First-principles data

## zinc orthotitanate (Zn2TiO4) [P4_322]
DFT (r2SCAN) results
net spin moment: 0.00 Bohr magnetons per atom

## NaIO2F2 [Cmcm]
DFT (r2SCAN) results
net spin moment: 0.00 Bohr magnetons per atom

## BaSrRu2O6 [P6_3/mmc]
DFT (r2SCAN) results
net spin moment: 0.00 Bohr magnetons per atom

## lutetium oxyfluoride (LuOF) [P4/nmm]
r2SCAN+rVV10 results
net spin moment: 0.00 Bohr magnetons per atom